Simulation summary

At the LDA level, Al4GaP3Se3 [#25] shows a theoretical electronic band gap of 0.89 eV.
According to mTASK, BaCaCu2P2 [P-3m1] (remark: doubtful: so small a gap may close between the k-points) has a theoretical electronic band gap of 0.07 eV.
At the AM05 level, Zn5NiO6 (zinc nickel oxide) [#12] shows a theoretical electronic band gap of 0.35 eV.
According to HSE06, intermetallic TiRuAl [#63] has a theoretical electronic band gap of 0.00 eV.
At the LDA level, intermetallic Ta3Mo [#65] shows a theoretical electronic band gap of 0.00 eV.
At the LDA level, intermetallic TiAuGa [#216] (-3.6% biaxial strain in (001), no Poisson relaxation) shows a theoretical electronic band gap of 0.67 eV.
At the PBEsol level, ordered In0.8Al0.2As0.6Sb0.4 [#160] shows a theoretical electronic band gap of 0.00 eV.
According to HSE12s, CrMoSi4C6 [#156] has a theoretical electronic band gap of 0.00 eV.